Calculated properties

When NaPaN2 [R-3m] is calculated with r2SCAN meta-GGA, the hull distance is 0.0 meV atom⁻¹, the cohesive energy (E_coh) is 5.69 eV atom⁻¹, the D_calc is 7.53 g/cc and the formation energy with SOC is -1.458 eV atom⁻¹.

We ran r2SCAN meta-GGA on monoclinic PdMg2Ca8 [C2/m, No. 12] and found that its theoretical band-gap energy is 0.0 eV.

We ran r2SCAN meta-GGA on tetragonal Pd2EuSi2 [I4/mmm, No. 139] and found that its unscreened Drude ħω_p is 4.10 eV, its minimum unscreened ħω_p over polarizations is 3.95 eV, its lowest bulk plasmon energy is 15.04 eV, its −ε_1/ε_2 at 633 nm is 0.99, its solar absorptance at zero transmittance is 37 % and its daylight transmittance of a 10 nm film is 49 %.

We ran r²SCAN+rVV10 on CsNa2GdBr6 [R3] and found that its saturation magnetic polarisation J_s is 0.24 T.